When YScN2 (C2/m) is calculated with SevenNet-0 (machine-learned potential), the ΔEf is -1.80 eV per atom.
When VGa2F4 (I4/mmm) is calculated with PBEsol, the ΔEf is -2.03 eV per atom.
When ordered In0.8Al0.2N (I-4m2) is calculated with r2SCAN, the ΔEf is -0.35 eV per atom.
When Cs3FCl2 (P-3m1) is calculated with PBEsol, the ΔEf is -2.21 eV per atom.
We ran HSE06 on V2MoCr (F-43m) and found that its ΔEf is 0.20 eV per atom.
When AgInSnSe4 (I-4) is calculated with SCAN+rVV10, the ΔEf is -0.41 eV per atom.
When Rh2InSn (P4/mmm) is calculated with LAK, the ΔEf is -0.38 eV per atom.
When Ag2CdGeS2Se2 (Fmm2) is calculated with HSE06, the ΔEf is -0.41 eV per atom.